First-principles data

NbSn2S5Se (P3m1), -0.75% uniaxial strain along [11-20] by HSE06 hybrid DFT => calculated band gap 0.00 eV
VP4 (C2/c, No. 15), +1.5% (100) biaxial strain by PET-MAD-S 1.6 (machine-learned potential) => volume 16.1 Å³ per atom
Cd3HgS4 (R3m, No. 160) by DFT-LDA (remark: doubtful: the result may owe much to the strain of another method's geometry) => calculated band gap 0.22 eV
Zn3PbTe4 (I-42m, No. 121) by PET-OMAD-S+D3(BJ) (machine-learned potential) => volume 30.9 Å³ per atom
MnRuZn4 (Immm) by DFT-LDA (remark: not the ground state) => calculated band gap 0.00 eV
YPd5Te (P4/mmm) by r2SCAN meta-GGA => reflectance at 589 nm 57.61 %, refractive index at 589 nm 2.910, extinction coefficient at 589 nm 3.488, refractive index at 193 nm 1.380, extinction coefficient at 193 nm 1.804
Fe2MnNb3 (P4/mmm, No. 123) by r2SCAN meta-GGA => calculated band gap 0.00 eV
Ir6FeW (P4/mmm, No. 123) by PBEsol+DMFT => largest lasting moment of a d shell in the paramagnet 2.367 μB, largest instantaneous moment of a d shell 2.672 μB
AsFBr2 (Cm) by HSE06+D3(BJ) (remark: doubtful: it relaxed to a cell whose proportions differ from the given one's by over 8%) => calculated smallest direct gap 4.533 eV, hole mass (harmonic mean over directions) 2.044 m_e
Zr2SrBaO6 (P4/mmm, No. 123) by r2SCAN meta-GGA => mean electron effective mass 0.51 electron masses
Fe4MnV5 (P4/mmm, No. 123) by WC (remark: doubtful) => net magnetic moment 0.04 μB per atom
A15 Cr3Ge, -4.5% (111) biaxial strain by r2SCAN meta-GGA => energy relative to the unstrained cell 79.77 meV/atom, mean in-plane stress, positive in tension -25.75 GPa
MoWB (P4/mbm) by DFT (PBEsol) => lattice constant a 5.520 Å, lattice constant c 4.740 Å, density 13.36 g/cm³, mean distance to the nearest neighbour 2.368 Å
RbNaZnSe2 (C2/c) by DFT (PBEsol) => mean electron effective mass 0.20 electron masses
NiMg2SrF8 (P2/m, No. 10), spin-parallel state by mTASK => largest spin moment on one atom 1.853 μB
Cs2KMoBrCl5 (I4mm) by LAK => net magnetic moment 0.30 μB per atom